| Crystal | Space group | Case | Theory | Remark | Result |
|---|---|---|---|---|---|
| Al2Si2O7 | P21/c | (010) surface, 4.7 Å film | DFT (r2SCAN) | - | theoretical band gap 4.7 eV |
| ordered CdS0.2Se0.8 | Cm | - | PBEsol+D3(BJ) | - | theoretical largest spacing between adjacent energy levels near the Fermi level 0.519 eV; theoretical highest occupied to lowest unoccupied eigenvalue gap 0.519 eV |
| BaZrAs2O8 | C2/m | Sr atom occupying a Ba lattice site (Sr_Ba), 1 in 4 | N12 | doubtful: it includes the strain energy of another functional's geometry | substitution energy E_sub 0.4 eV |
| FeIr2Pd | R3m | (11-20) surface, 6.7 Å film | PBEsol+DMFT | - | maximum dynamically screened moment of a d shell in the paramagnetic state 2.616 Bohr magnetons; largest instantaneous d-shell moment m_inst 2.834 Bohr magnetons |
| WAlO4 | Cmmm | (010) slab, 6.6 Å film | DFT (LDA) | doubtful: it includes the strain energy of another functional's geometry | surface energy 1.2 J m-2 |
| Ga3NPSb | Cm | (010) slab, 5.6 Å film | hybrid DFT (HSE06) | - | E_vac − E_CBM 4.3 eV |
| Bi2InSbTe6 | Imm2 | (010) slab, 9.5 Å film | hybrid DFT (HSE06) | doubtful: the cells may differ in a second way, such as a distortion that only some of them made, so their differences needn't come from the stated change | workfunction 4.3 eV |
| Ag4Cu | I4/mmm | neutral Cu-on-Ag antisite defect (Cu_Ag) (next to 8 Ag and 4 Cu), 25-atom cell | BEEF-vdW | - | density of states within about 0.4 eV of the Fermi energy 0.278 states/eV per atom |